DFT results

| formula | symmetry | method | Im ε_inter at ħω = 3 eV | Im ε_inter at ħω = 5 eV |
|---|---|---|---|---|
| MgTi3Ni4 intermetallic | #166 | r2SCAN | 20 | 6.6 |